First-principles data

Compound & Space group & Case & Functional & Remark & Result & lab value \\
\hline
MgO: MgO with 2 B and 1 H added, and 3 Mg removed, in charge state −2, structure 2013ef & - & - & PBEsol & - & ΔE vs. initial structure -3.05 eV & - \\
half-Heusler ZrIrAs & F-43m & (110) surface & r2SCAN+rVV10 & - & electron affinity at the semilocal level 3.49 eV; ionization potential (semilocal DFT) 4.21 eV & - \\
crystal of Ga2O3 with calcium doping of 10^16 per cm³, thermally annealed at 750 °C following 750 °C growth at anion share 1 under hydrogen at 10^0 bar & - & - & r2SCAN & hydrogen from H2 or its compound with the anion, whichever gives it the lower chemical potential & acceptor ionisation energy 0.385 eV & - \\
SrLa3Ga5Si & Amm2 & - & DFT (r2SCAN) & - & atomic volume 25.6 Å^3/atom & - \\
La4Gd2O9 & C2/m & - & DFT (r2SCAN) & - & calculated density 6.95 g cm⁻³; signed distance to the hull of all other phases (positive above) 13 meV per atom; energy of cohesion 6.97 eV atom⁻¹ & - \\
GeO2 & Pnma, no. 62 & - & hybrid DFT (HSE06) & - & calculated band gap 4.56 eV & GeO2 (rutile, P42/mnm): band gap 4.6 eV \\
B2Ru3Th & P6/mmm, no. 191 & (10-10) surface & r2SCAN+rVV10 & - & surface energy σ 2.65 J/m^2 & - \\
LiPPt3 & P-62m, no. 189 & - & DFT (r2SCAN) & - & atomic volume 15.5 Å^3/atom & - \\
BiMoO6Tl & Fmm2, no. 42 & - & r2SCAN+U & - & atomic volume 14.8 Å^3/atom & - \\
AcIrSi & I41md & - & DFT (r2SCAN) & - & E_form -0.94 eV atom⁻¹ & - \\
Be2ISc2 & P-6m2, no. 187 & - & DFT-PBE & - & E_form -0.36 eV atom⁻¹ & - \\
vacancy-ordered double perovskite Br6Rb2Te & Fm-3m, no. 225 & - & r2SCAN+rVV10 & - & atomic volume 34.0 Å^3/atom & - \\